| formula | symmetry | case | functional | result |
|---|---|---|---|---|
| GaAlAsSb | No. 156 | -0.5% isotropic strain within the (0001) plane | DFT-PBE | wavenumber of the lowest-lying optical phonon at the Brillouin zone centre (negative if imaginary) 48.37 cm⁻¹ |
| AlCu | No. 123 | - | PET-OMat-S (machine-learned potential) | wavenumber of the lowest-lying optical phonon at the Brillouin zone centre (negative if imaginary) 214.3 cm⁻¹ |
| InGaPSb | No. 156 | -2.4% isotropic strain within the (0001) plane | DFT-PBE | wavenumber of the lowest-lying optical phonon at the Brillouin zone centre (negative if imaginary) 44.19 cm⁻¹ |
| GeSi2 | P-3m1 | +2% biaxial strain in the (0001) plane, other dimensions held | SevenNet-0 (machine-learned potential) | wavenumber of the lowest-lying optical phonon at the Brillouin zone centre (negative if imaginary) 77.48 cm⁻¹ |
| molybdenum(IV) sulfide (MoS<sub>2</sub>) | - | 2D sheet, uniaxial Δa/a<sub>0</sub> = +0.5%, with a the shortest lattice vector | non-SCC DFTB+LJ (tight binding) | wavenumber of the lowest-lying optical phonon at the Brillouin zone centre (negative if imaginary) 479.5 cm⁻¹ |
| RhPtAl2 | P4/mmm | -1.5% biaxial strain in the (001) plane | DFT-PBEsol | wavenumber of the lowest-lying optical phonon at the Brillouin zone centre (negative if imaginary) 105.3 cm⁻¹ |
| InGaAlP<sub>3</sub> | No. 44 | - | GFN1-xTB (tight binding) | wavenumber of the lowest-lying optical phonon at the Brillouin zone centre (negative if imaginary) 66.54 cm⁻¹ |
| zinc-blende aluminium arsenide | No. 216 | -3% isotropic strain within the (001) plane | PBE+D3 | wavenumber of the lowest-lying optical phonon at the Brillouin zone centre (negative if imaginary) 366.5 cm⁻¹ |
| Na<sub>2</sub>CdGeO<sub>4</sub> | No. 25 | - | MACE-MPA-0 (machine-learned potential) | wavenumber of the lowest-lying optical phonon at the Brillouin zone centre (negative if imaginary) -327.8 cm⁻¹ |
| BaSrZr<sub>2</sub>O<sub>6</sub> | No. 25 | - | DFT-PBEsol | wavenumber of the lowest-lying optical phonon at the Brillouin zone centre (negative if imaginary) 49.89 cm⁻¹; average high-frequency dielectric constant 4.761; n<sub>avg</sub> (long-wavelength limit, mean over directions) 2.182 |
| aluminium diboride (AlB<sub>2</sub>) | No. 191 | - | DFT-PBE | wavenumber of the lowest-lying optical phonon at the Brillouin zone centre (negative if imaginary) 287.4 cm⁻¹ |
| InAlN2 | P3m1 | +2% uniaxial strain along [0001] | PET-OMat-S (machine-learned potential) | wavenumber of the lowest-lying optical phonon at the Brillouin zone centre (negative if imaginary) 145.0 cm⁻¹ |